Calculated properties

(210) NZr surface (Fm-3m, No. 225), 15.4 Å slab, with a stepped cut in a cell of 4.59 × 10.25 Å / r²SCAN (remark: r2SCAN probably overstates the clean faces' magnetism) / workfunction: 2.30 eV [measured: NZr (Fm-3m): work function = 3.9 eV]